- the reaction AlCl2* → AlCl* + Cl* on Ru(0001): harmonic transition-state theory on optB88-vdW//rev-vdW-DF2 (remark: the same calculation in rev-vdW-DF2 missed its lab check on barriers) log10 of the forward rate constant in s⁻¹ (200 °C) 11.7, log10 of the forward rate constant in s⁻¹ (300 °C) 11.8, log10 of the forward rate constant in s⁻¹ (400 °C) 11.9, log10 of the backward rate constant in s⁻¹ (300 °C, per site at unit coverages) 8.7
- reaction MoO(acac)2* → MoO(acac)* + acac* on Mo(321), acac: acetylacetonate: harmonic transition-state theory on optB88-vdW//rev-vdW-DF2 (remark: the same calculation in rev-vdW-DF2 missed its lab check on barriers) log10 of the forward rate constant in s⁻¹ (200 °C) 5.5, log10 of the forward rate constant in s⁻¹ (300 °C) 6.8, log10 of the forward rate constant in s⁻¹ (400 °C) 7.7, log10 of the backward rate constant in s⁻¹ (300 °C, per site at unit coverages) -5.8